Computed values

compound & space group & case & method & result \\
\hline
SrZrO3 & Pnma & +3% biaxial strain in the (100) plane, other dimensions held & DFT-HSE06 & calculated smallest direct gap 5.056 eV; strain energy E_s 27.50 meV per atom; average in-plane normal stress (+ tensile, − compressive) 9.949 GPa \\
BaZnO2 & P4/nmm, No. 129 & - & mTASK & calculated smallest direct gap 4.392 eV \\